DFT results

We ran r²SCAN+rVV10 on the band of the antisymmetric Si-C stretch of CH3 bonded to Si (mixed with the rock of CH3 bonded to Si; 2 modes per cell) at the reacting site after the step N-H* + SiMe3(NMe2) → N-SiMe3* + HNMe2 on aminated m-HfO2(001) (bridging NH2: 3.8 nm⁻², bridging OH: 3.8 nm⁻²) (1.1 nm² cell) (remark: the product may have lower forms) and found that its average length of the stretching bonds is 1.871 Å, its longitudinal interatomic force constant (Cartesian IFC) of the bond is 14.5 eV/Å² and its fraction of the band's vibrational character from the assigned motion is 62 %.